When Co(CH<sub>2</sub>CHCH<sub>2</sub>)(CO)<sub>3</sub> adsorbed on the N(CH<sub>3</sub>)<sub>2</sub>-precovered Si-terminated CoSi<sub>2</sub>(111) surface (2.7 N(CH<sub>3</sub>)<sub>2</sub>/nm²) (1.49 nm² surface supercell) is calculated with rev-vdW-DF2, the longest Co–C bond in the adsorbed species is 2.10 Å, the intra-adsorbate C–C bond length is 1.42 Å and the longest C–O bond in the adsorbed species is 1.16 Å.